Computed values

RPA+rSE@PBEsol//r2SCAN+rVV10 predicts that NH₃ on Si₀.₅Ge₀.₅(100)-(2×1):Cl, one Cl on every dimer atom (coverage 0.82 per nm², intact) (remark: not checked against measurements; one random arrangement of the alloy) has a binding energy to the surface (negative if bound) of -0.50 eV.
hybrid DFT (HSE06) predicts that Cu-site Sb (SbCu) in cuprite Cu₂O (remark: a charge may not be stable) has a maximum stable charge state of 2 e and a lower end of the stable charge-state range of -2 e.
transition-state theory on optB88-vdW//r2SCAN+rVV10 gives MoO2Cl2 adsorbed on a full inhibitor layer of 1-hexyne (bound by BuCCH → C6H9* + ½ H2; 5.9 per nm²) on clean Mo(110) (1.54 nm² cell) (remark: not checked against measurements; with estimated vibrations) a lg(k_des/s⁻¹), molecular desorption, T = 250 °C of 12.6.
r2SCAN+rVV10 gives the etch step (*O)3SiF + HCl(g) + H2O(g) → (*O)2SiClF + *OH + H2O(g) (HCl breaking the Si-O back bond, with H2O as the proton's relay) on hydroxylated α-cristobalite SiO₂(101) (4.9 OH/nm², single silanols) (1.63 nm² cell) a shift in the out-of-plane dipole per cell relative to the pre-step surface (positive toward vacuum, after reaction and loss of any volatile product) of 0.20 e Å.
r2SCAN+rVV10 gives rock salt Al0.75Sc0.25N with Ge on 18.8% of the cation sites and compensating vacancies on 6.25% of the cation sites (stress-free, one quasi-random Al24Sc12Ge9N48 cell) an average Bader charge of Al of 2.52 e, an average Bader charge of Sc of 1.91 e, an average Bader charge of Ge of 2.09 e and an average Bader charge of N of -2.13 e.
PBE0-D3(BJ)//ωB97X-D3(BJ) gives the gas-phase ion-pair dissociation e⁻ + CF₂Br → CF₂⁺ + Br⁻ + e⁻ (remark: not checked against measurements) a thermodynamic threshold (T = 0 K) of 9.59 eV.
r2SCAN+rVV10 predicts that Ca+Zr co-substituted rocksalt AlN (cation-site fractions: 8.33% Ca, 8.33% Zr) (stress-free, one quasi-random Al40Ca4Zr4N48 cell) has an ECN(N) of 5.6 and an average bond distance of N to its bonded neighbors of 2.067 angstrom.
RPBE on rescaled rev-vdW-DF2 geometries gives W in place of one Ru atom 4.6 Å below the Ru(10-10) surface (remark: the same calculation in rev-vdW-DF2 missed its lab check on pure metals) a substitution energy of W for Ru relative to bulk W and bulk Ru of -0.24 eV.